According to r²SCAN, In substituting for Zn in kesterite Cu2ZnGeS4 [I-4] (1 in 4) has a substitution energy of 1.64 eV.
At the GGA-PBEsol level, neutral Ta on the vanadium site in VNb₂TaN₄ [P6̄m2] (32-atom cell, chemical potentials of the pure elements) shows a defect formation energy of -0.30 eV.